Computed values

crystal  space group  case  theory  remark  result
AlHCl(a) → AlCl(a) + H(a) on the Mo(110) facet  -  -  RPBE//rev-vdW-DF2  -  forward barrier E$_{a}$,fwd, referenced to the adsorbed reactant 0.18 eV
atomic S adsorbed on β-Si3N4(0001) with 6.0 NH2 and 6.0 NH per nm²  -  coverage 0.67 per nm², reacted: NSH2 (with NH2 from the surface, on Si)  rev-vdW-DF2//r2SCAN+rVV10  not checked against measurements; other products may be lower  reactive chemisorption energy, gas-phase reference (negative = exothermic) -2.22 eV
chlorinated monoclinic HfO2(-111), with 9.2 Cl per nm²  -  reaction Hf(hfac)3* + Cl* → Hf vacancy + HfCl(hfac)3(g) at a top Hf atom (originally bonded to 4 O and 3 Cl), 1.31 nm² cell  r2SCAN+rVV10  not checked against measurements; a state may be metastable; crowded by its periodic images; includes the strain of a crowded layer; may include a rearrangement of the surface  desorption energy of the etching product 1.96 eV
neutral P atom interacting with a neutral Pb atom in vacuum  -  lowest electronic state found  scalar-relativistic r2SCAN  -  energy separation of the two lowest-lying electronic configurations found at an internuclear distance of 2 Å 0.68 eV; energy separation of the two lowest-lying electronic configurations found at an internuclear distance of 2.2 Å 0.05 eV
one Zn atom on a free-standing octahedral (1T) SnS$_{2}$ monolayer missing one S atom from its upper face  -  where it lands from above, in a periodic sheet of 47 atoms  r2SCAN+rVV10  -  HOMO level, with the atom-side vacuum level as zero -5.74 eV; LUMO energy referenced to vacuum at the atom-bearing face -4.94 eV
ion-pair production in the gas phase (e + TiHF$_{2}$ → TiF$_{2}$⁺ + H⁻ + e)  -  -  r2SCAN-D4//ωB97X-D3(BJ)  not checked against measurements  thermodynamic energy threshold E$_{thr}$ at 0 K 9.95 eV
Bi-doped Si (Fd-3m, 7.7×10²⁰ cm⁻³, 1.56 at.% substitutional Bi)  -  periodic array of neutral dopants, at the undoped r2SCAN lattice, no spin-orbit coupling  LAK on r2SCAN geometries  not checked against measurements  shift of the valence band maximum on doping, referenced to the host atomic cores -0.019 eV; unfolded spectral weight of the valence band maximum 98 %; bismuth character of the valence band edge 3.5 %; E$_{C}$(doped) − E$_{C}$(undoped) with the host cores aligned -0.094 eV; retained spectral weight at the conduction band minimum (CBM) 85 %; Bi contribution to the conduction band minimum 6.5 %
Ge  Fd-3m  under a constant hydrostatic tension of 2 GPa, in tension along [111], other stresses relaxed, stress and strain counted from the hydrostatic state  HSE06 on r2SCAN geometries  on a coarse k-mesh that may miss the band edges  band gap at the r2SCAN maximum stress 0.00 eV
MeOH adsorbed on hydroxylated hexagonal La2O3(0001), with 10.0 OH per nm²  -  coverage 0.83 per nm², intact  r2SCAN+rVV10  one of several forms of this termination; the surface is metastable, as it has a lower form; a bond of the surface opens  surface preparation energy (distortion to the adsorption geometry) 0.24 eV; distortion energy of the adsorbate, E$_{dist}$,ads 0.11 eV; adsorbate-surface interaction energy relative to the deformed fragments -1.44 eV; non-local van der Waals contribution to the adsorption energy -0.23 eV; change in zero-point energy upon adsorption 0.05 eV; highest harmonic vibrational frequency of the adsorbate 3066 cm-1
wurtzite ZnO  P63mc  vacancy on O's site, charge +2, no free-carrier scattering, averaged over directions  PBEsol (partly with r2SCAN force constants) + T-matrix and Boltzmann transport  the same calculation in r2SCAN missed its lab check on dopants that give free carriers; the defect's scattering is probably a little low; a lower structure may have been missed; this charge state may not be the stable one  critical defect concentration for a 10% drop in κ$_{L}$ at room temperature 8.2e+18 cm^-3; critical defect concentration for a 50% drop in κ$_{L}$ at room temperature 1.5e+20 cm^-3
pristine GaN(10$\bar{1}$0)  -  surface Ga atom (bonded to 3 N, and to N of the adsorbate; level with the adsorbate-free surface's top heavy atom; Ga-N 1.87 to 1.98 Å, Ga-adsorbate N 2.04 Å; one of 2 alike) beside the adsorbed product of the step Hf(NMe2)4 → Hf(NMe2)3* + NMe2*, coverage 1.01 per nm²  HSE06 ΔSCF on r2SCAN+rVV10 geometries  its lab check passed, but had no case like this; the product may have lower forms  Ga 2p3/2 binding energy shift relative to the substrate peak 0.12 eV
InGaZnO$_{4}$ in the amorphous state  -  In atom (bonded to 6 O at 2.08 to 2.38 Å), defect-free, quenched sample 2  DFT (r2SCAN)  such values missed their lab check, which had only other elements; a learned potential made the glass  ¹¹⁵In nuclear quadrupole coupling constant (C_Q) 187 MHz; quadrupolar asymmetry 0.74
a-Al$_{2}$O$_{3}$ (7.2 OH/nm²)  -  MoO2Cl2 adsorbed on a full inhibitor layer of 2,2,6,6-tetramethyl-3,5-heptanedione (enol) (bound by Hthd + OH* → C11H19O2* + H2O; 1.8 per nm²), less one molecule per cell,, 1.11 nm² cell  transition-state theory on r2SCAN+rVV10  not checked against measurements; one patch of a glass that a learned potential made; the slab has a lower form; with estimated vibrations  Arrhenius parameter E$_{a}$ of molecular desorption at 400 °C 1.65 eV; log10 of the prefactor of molecular desorption in s⁻¹ at 400 °C 17.7; log10[k$_{des}$,mol (s⁻¹)] at 250 °C 1.8; log10[k$_{des}$,mol (s⁻¹)] at 400 °C 5.3; log10[k$_{des}$,mol (s⁻¹)] at 550 °C 7.6
an O vacancy near the interface of amorphous HfO2 on amorphous InGaZn4O7  -  1.8 Å into the amorphous InGaZn4O7 from interface 1  HISS  one site in one model; shallow levels aren't counted; a lower structure may be missing  stable charge state q for any E$_{F}$ in the a-InGaZn$_{4}$O$_{7}$ gap 2 e
Ta grown pseudomorphically on Rh(110)  -  2 monolayers  r2SCAN+rVV10  the slab's magnetism may be an artefact  E$_{vac}$ − E$_{F}$ 4.23 eV; nearest-neighbor distance from the first layer to substrate Rh 2.70 Å; Bader partial charge per atom in the first layer 0.70 e; top-layer spin magnetic moment per atom (Hirshfeld, absolute value) 0.36 Bohr magnetons; d-band center (ε$_{d}$) of the topmost layer relative to E$_{F}$ 1.03 eV
oxygen interstitial (O_i) in a-In-Ga-Zn-O with In:Ga:Zn = 2:1:2  -  at a site where it rests at charge 0 as a peroxide ion, with O bonded to Ga at 2.12 Å, In at 2.23 Å, and O bonded to Ga at 1.94 Å, Zn at 1.97 Å  DD-PBE0  a learned potential made the glass; not checked against measurements, and a related check on crystals missed; a single hole may be bound too weakly; one site in one model  (0/1-) charge transition level below the CBM 0.60 eV; (1-/2-) charge transition level below the CBM 1.47 eV; (0/1-) charge transition level above the VBM 2.61 eV; (1-/2-) charge transition level above the VBM 1.75 eV
polar Pca2₁ phase of ZrO$_{2}$ with 3.12 cat.% Mg and compensating vacancies on 1.56% of O sites  -  (111) film at +3% biaxial strain, one quasi-random Zr31MgO63 cell, lowest unconstrained path found for polarization reversal in 32 formula units  HSE06 on r2SCAN+rVV10 geometries  the polar phase is strongly distorted  calculated energy band gap (at the transition state) 5.28 eV
monoclinic ZrO$_{2}$  P2$_{1}$/c  vacancy on the Zr sublattice, charge -3, spin 1/2, about C1 symmetry, nucleus: Zr with 7 O at 1.96 to 2.32 Å, 4.68 Å from the atom with the most spin  DD-PBE0 on HSE06 geometries  this charge is never the stable one; the isotropic part is numerically unsure by about 3 MHz; the isotropic part lacks core polarization  ⁹¹Zr Fermi contact term A$_{iso}$ -1.57 MHz
O interstitial in amorphous In-Zn-O (In:Zn = 1:2)  -  at a site where it rests at charge 0 as a peroxide ion, with O bonded to Zn at 1.95 Å, Zn at 2.30 Å, In at 2.31 Å, and O bonded to Zn at 1.93 Å, Zn at 2.11 Å, Zn at 2.41 Å, Fermi level at the conduction band minimum, against ½O2  DD-PBE0  a learned potential made the glass; not checked against measurements, and a related check on crystals missed; one site in one model  E^f (q = 0) 0.48 eV; E^f (q = -2) -1.22 eV
gas-phase dissociative ionization e⁻ + MoCl4(NEt2) → MoCl4⁺ + NEt2 + 2 e⁻  -  -  ωB97M-V//ωB97X-D3(BJ)  not checked against measurements  thermodynamic energy threshold E$_{thr}$ at 0 K 10.72 eV
Ga-site In in free-standing GaSe single layer  -  -  hybrid DFT (HSE06)  not checked against measurements  neutral-defect formation energy with μ_In and μ_Ga from solid In and solid Ga 0.24 eV
rhombohedral InGaZnO$_{4}$ (R3m) with Ce substituting for 11.1% of the Ga (1.4×10²¹ dopants per cm³)  -  crystal with Ga and Zn in separate layers, periodic array of neutral dopants, at the undoped r2SCAN lattice, no spin-orbit coupling  DFT (r2SCAN)  not checked against measurements; dopant states pin the Fermi level, so the carrier count is an estimate  mean energy of the third-lowest majority-spin Ce f level in the conduction band (above the valence band edge) 4.62 eV; bottom of the third-lowest majority-spin Ce f level in the conduction band (above the valence band edge) 4.61 eV; top of the third-lowest majority-spin Ce f level in the conduction band (above the valence band edge) 4.63 eV; filling of the third-lowest majority-spin Ce f level in the conduction band 0.0 %; share on Ce of the third-lowest majority-spin Ce f level in the conduction band 97 %
HF bound to hydroxylated bixbyite-phase In$_{2}$O$_{3}$(111), areal density of bridging OH 3.4/nm²  -  coverage 0.56 per nm², intact  ωB97M-V//r2SCAN+rVV10  not checked against measurements; at best metastable, as a reacted form is lower in r2SCAN+rVV10  electronic adsorption energy ΔE$_{ads}$, exothermic negative -0.92 eV
Al_Ru substitutional defect in amorphous Ru$_{80}$P$_{20}$  -  mean over sites  RPBE on r2SCAN geometries  not checked against measurements; a learned potential made the glass  substitutional defect formation energy (bulk Al and bulk Ru reservoirs) -1.21 eV